Compound & System & Functional & Remark & Gibbs energy rise at 25 °C (between the two points that set ωB97M-V's barrier) [kJ/mol] \\
\hline
aqueous cleavage of the B-N bond of B(NH2)(OH)-NHB(NH2)2 (a cluster model of boron nitride) by HF2⁻ & extra explicit waters: 3, etchant: 1 M, mechanism: associative & B3LYP-D4/C-PCM & this method missed its lab check & 51.6 \\